| Crystal | System | Method | Remark | Result |
|---|---|---|---|---|
| a 4-layer stack of InSe in AbbA BccB CaaC AbbA stacking | sites lettered from the bottom, anions in capitals, doped by two symmetric gates, carriers at 300 K, atoms held fixed | rev-vdW-DF2 with spin-orbit coupling | not checked against measurements | share of the carriers on layer 1 from the bottom with 3×10¹³ holes per cm² 0.20; share of the carriers on layer 2 from the bottom with 3×10¹³ holes per cm² 0.30; share of the carriers on layer 3 from the bottom with 3×10¹³ holes per cm² 0.30; share of the carriers on layer 4 from the bottom with 3×10¹³ holes per cm² 0.20; share of the carriers on layer 1 from the bottom with 1×10¹³ holes per cm² 0.17; share of the carriers on layer 2 from the bottom with 1×10¹³ holes per cm² 0.32 |
| In(acac)3 on hydroxylated α-Al₂O₃(0001) (15.3 bridging OH/nm²) | molecular adsorption, coverage 0.73 nm⁻² | RPBE-D3//r2SCAN+rVV10 | not checked against measurements | adsorption energy (negative if bound) -1.70 eV |